Calculated properties

DFT-r2SCAN run on Sr2Au4ZnAgAl4 [C2/m] finished: average distance between Ag and its 12 nearest neighbours = 2.894 Å, average distance between Zn and its 12 nearest neighbours = 2.885 Å
DFT-r2SCAN run on intermetallic Ti2AgAu5 [Cmmm, no. 65] finished: average distance between Ag and its 12 nearest neighbours = 2.891 Å
DFT-r2SCAN run on intermetallic Lu3Pd6Ag2Au [C2/m, no. 12] finished: average distance between Ag and its 12 nearest neighbours = 2.902 Å, average distance between Au and its 12 nearest neighbours = 2.897 Å
DFT-r2SCAN run on Mg3Pd6AgAu2 [C2/m] finished: average distance between Ag and its 12 nearest neighbours = 2.825 Å, average distance between Au and its 12 nearest neighbours = 2.821 Å